| formula | symmetry | system | theory | result | measured |
|---|---|---|---|---|---|
| YGaOSe<sub>2</sub> | P4/nmm | on the lattice of YInOSe2 | DFT (r2SCAN) | lowest zone-center optical phonon frequency (negative if imaginary) -134.7 cm⁻¹ | - |
| MgBeGe<sub>2</sub>P<sub>4</sub> | I-4 | - | DFT (r2SCAN) | lowest zone-center optical phonon frequency (negative if imaginary) 124.3 cm⁻¹ | - |
| Ba<sub>2</sub>Mg<sub>2</sub>O<sub>2</sub>SeTe | P3m1 | - | DFT (r2SCAN) | lowest zone-center optical phonon frequency (negative if imaginary) 47.89 cm⁻¹; mean electronic dielectric constant ε<sub>∞</sub> 4.246; direction-averaged n(0) 2.061; refractive index difference n<sub>e</sub> − n<sub>o</sub> -0.115 | - |
| Ag<sub>3</sub>CoAl<sub>4</sub> | P4/mmm | - | DFT (PBEsol) | lowest zone-center optical phonon frequency (negative if imaginary) 51.03 cm⁻¹ | - |
| FeNiP | P4/nmm | - | DFT (r2SCAN) | lowest zone-center optical phonon frequency (negative if imaginary) 88.36 cm⁻¹ | - |
| Ag2MgGeTe4 | I-4 | - | DFT (LDA) | lowest zone-center optical phonon frequency (negative if imaginary) 24.92 cm⁻¹ | - |
| Cd<sub>3</sub>HgZn<sub>2</sub>Te<sub>6</sub> | P3m1 | at 0.5 GPa | DFT (PBEsol) | lowest zone-center optical phonon frequency (negative if imaginary) 16.84 cm⁻¹ | - |
| V<sub>5</sub>Al | Cmmm | on the lattice of Nb5Al | DFT (r2SCAN) | lowest zone-center optical phonon frequency (negative if imaginary) -67.02 cm⁻¹ | - |
| C2S | C2/c | - | DFT (r2SCAN) | lowest zone-center optical phonon frequency (negative if imaginary) 95.72 cm⁻¹; mean electronic dielectric constant ε<sub>∞</sub> 2.907; direction-averaged n(0) 1.705 | Ca2SiO4 (β (larnite), P21/c): refractive index = 1.715 (at 589 nm) |
| Hf3CO2 | Immm | - | DFT (r2SCAN) | lowest zone-center optical phonon frequency (negative if imaginary) 85.37 cm⁻¹ | - |
| RaCd<sub>2</sub>P<sub>2</sub> | P-3m1 | - | hybrid DFT (HSE06) | lowest zone-center optical phonon frequency (negative if imaginary) 68.54 cm⁻¹ | - |
| Sc2Ru3Ir | R-3m | on the lattice of Sc2Fe3Ir | SevenNet-l3i5 (machine-learned potential) | lowest zone-center optical phonon frequency (negative if imaginary) 58.00 cm⁻¹ | - |